Crystal & Symmetry & Functional & B$_{0}$ [GPa] \\
\hline
Cu5S2Cl3 & C2 & DFT-PBEsol & 65 \\
tetragonal CaHf$_{3}$S$_{6}$ & I4$_{1}$/amd, tetragonal & r2SCAN+rVV10 & 66 \\
monoclinic Bi$_{2}$FeCrO$_{6}$ & Pc, monoclinic & r2SCAN+U & 117 \\
Tl2SrSb4Si4O20 & P-31m & r2SCAN+rVV10 & 53 \\
tetragonal Ir$_{2}$Be$_{3}$ & I4/mmm, tetragonal & DFT-PBEsol & 239 \\
rhombohedral NaCa$_{2}$C$_{6}$S$_{2}$ & R3m, rhombohedral & DFT-PBEsol & 81 \\
monoclinic CoFe$_{3}$(PO$_{4}$)$_{4}$ & Pm, monoclinic & r2SCAN+U & 61 \\
orthorhombic TiTaIrPtSi$_{2}$ & Pmm2, orthorhombic & DFT-PBEsol & 201 \\
rhombohedral TaMoNiBe$_{3}$ & R3m, rhombohedral & DFT-r2SCAN & 204 \\
cubic Cs$_{3}$NaAg$_{2}$Si$_{3}$Te$_{9}$ & P2$_{1}$3, cubic & r2SCAN+rVV10 & 12 \\
Sr3InAs3 & Pnma & r2SCAN+rVV10 & 42 \\
Dy₃ScAlS₇ & No. 173 & r2SCAN+rVV10 & 62 \\
trigonal Ca$_{3}$Mg$_{2}$Cu$_{2}$Sb$_{4}$ & P-3m1, trigonal & DFT-r2SCAN & 51 \\
tetragonal MoTc$_{2}$Si & P4/mmm, tetragonal & DFT-PBEsol & 281 \\
hexagonal Sc$_{3}$HfN$_{4}$ & P6$_{3}$/mmc, hexagonal & DFT-r2SCAN & 229 \\
Nd2Zn6PbGe2 & Amm2 & DFT-r2SCAN & 78 \\
monoclinic Y$_{2}$WO$_{6}$ & P2/c, monoclinic & r2SCAN+rVV10 & 169 \\
Zn2SnSiN4 & Pc & DFT-r2SCAN & 178 \\
CsCl-type TaMo & - & DFT-r2SCAN & 242 \\
Ag2ZnGeTe4 & I-4 & DFT-r2SCAN & 46 \\
tetragonal Cu$_{2}$CdO$_{4}$ & I4$_{1}$/a, tetragonal & r2SCAN+U & 149 \\
tetragonal CuAlAs$_{4}$ & P4$_{1}$, tetragonal & DFT-r2SCAN & 70 \\
rhombohedral NiTeO$_{3}$ & R-3, rhombohedral & r2SCAN+U & 29 \\
Mo3C2 & C2/m & DFT-r2SCAN & 252 \\
triclinic Mg$_{2}$CrTa$_{2}$O$_{8}$ & P-1, triclinic & r2SCAN+U & 128 \\
tetragonal Si$_{3}$C$_{2}$ & I4$_{1}$/amd, tetragonal & r2SCAN+rVV10 & 187 \\
triclinic HgVO$_{3}$ & P-1, triclinic & DFT-r2SCAN & 37 \\
trigonal PdGe$_{2}$O$_{6}$ & P-31m, trigonal & DFT-r2SCAN & 227 \\
orthorhombic CaMg$_{2}$WN$_{4}$ & Pmn2$_{1}$, orthorhombic & DFT-r2SCAN & 116 \\
trigonal Cr(IO$_{3}$)(SeO$_{3}$) & P3, trigonal & r2SCAN+U & 50 \\
rhombohedral Mg$_{3}$FeAlGeO$_{8}$ & R3m, rhombohedral & r2SCAN+U & 182 \\
orthorhombic YWB$_{4}$ & Pbam, orthorhombic & r2SCAN+rVV10 & 232 \\